First-principles data

- SnSbBS4 [P21, monoclinic], hole transport: HSE06 + spin-orbit coupling Seebeck coefficient at 600 K and a carrier concentration of 1e+18 cm⁻³ 661 μV/K, Seebeck coefficient at 600 K and a carrier concentration of 1e+19 cm⁻³ 463 μV/K, Seebeck coefficient at 600 K and a carrier concentration of 1e+20 cm⁻³ 266 μV/K, Seebeck coefficient at 600 K and a carrier concentration of 1e+21 cm⁻³ 80 μV/K
- Sr2O(CN2) [R-3m, rhombohedral], hole transport: r2SCAN + spin-orbit coupling Seebeck coefficient at 600 K and a carrier concentration of 1e+18 cm⁻³ 760 μV/K, Seebeck coefficient at 600 K and a carrier concentration of 1e+19 cm⁻³ 562 μV/K, Seebeck coefficient at 600 K and a carrier concentration of 1e+20 cm⁻³ 366 μV/K, Seebeck coefficient at 600 K and a carrier concentration of 1e+21 cm⁻³ 188 μV/K